Computed values

At the DFT-PBEsol level, KLi2As(010) surface [Pmmn] (slab thickness = 9.9 Å) shows a surface formation energy of 0.43 J/m^2.

At the hybrid DFT (HSE06) level, Ta2VO6(11-20) surface [P-31m] (slab thickness = 5.2 Å) shows a maximum atom-resolved spin moment of 1.889 μB.

At the r2SCAN+rVV10 level, a neutral Ti vacancy in TiCu2Al [P2/m] (36-atom cell, from the pure elements) (remark: doubtful: it includes the strain energy of another functional's geometry) shows a ΔEf of 1.12 eV.

At the hybrid DFT (HSE06) level, Se substituting for P in LaFe2PN [Cmcm] (1 in 6) (remark: doubtful: it relaxed to a cell whose proportions differ from the given one's by over 8%) shows an average DOS within approximately ±0.4 eV of the Fermi level of 0.179 states/eV per atom, a spin polarization near the Fermi level of -81.58 %, a total magnetization of the cell of 40.91 μB and a maximum atom-resolved spin moment of 3.243 μB.

At the hybrid DFT (HSE06) level, YPdNiIn(110) surface [F-43m] (slab thickness = 4.6 Å) (remark: doubtful: it includes the strain energy of another functional's geometry) shows a surface formation energy of 0.96 J/m^2.

According to TM, LaMoN3 [P21/m] has a me* of 1.08 m_e.

According to vdW-DF3-opt1, Zr2InGa2 [P4/mbm] has an average DOS within approximately ±0.4 eV of the Fermi level of 0.488 states/eV per atom.

According to DFT-PBEsol, Mg5CrSi6O18 [P-1] (middle dopant pair) has a total magnetization of the cell of 8 μB and a maximum atom-resolved spin moment of 3.195 μB.

At the r2SCAN+SOC level, a neutral V_{Al} center (next to 5 Al, 1 Cu and 4 Pt) in Pt2CuAl3 [P-4m2] (24-atom cell, chemical potentials of the pure elements) (remark: doubtful: it includes the strain energy of another functional's geometry) shows a ΔEf of 2.77 eV.

According to DFT (r2SCAN), Bi substituting for Hg (site 2 of 2) in Hg2SiS4 [I-4] (1 in 10) has a substitutional energy of 1.48 eV.

According to DFT (r2SCAN), Sc8Pt6SnGe [Fmm2] has a V/N of 19.3 Å3/atom.

According to SCAN+rVV10, a neutral Zr_{Mo} center in Zr3MoC2N2 [P1] (32-atom simulation cell) has an average DOS within approximately ±0.4 eV of the Fermi level of 0.270 states/eV per atom.